GaCu2La (P63/mmc) by r2SCAN meta-GGA → magnetic moment 0.06 μB/atom